Computed values

tetragonal CoNiIn2 (space group P4/mmm)
functional: MACE-MPA-0 (machine-learned potential)
volume: 15.4 Å³/atom